crystal & space group & method & nearest neighbours (V–F) [Å] & nearest neighbours (In–F) [Å] \\
\hline
In2VF4 & I4/mmm & r²SCAN+U & 2.07 & 2.72 \\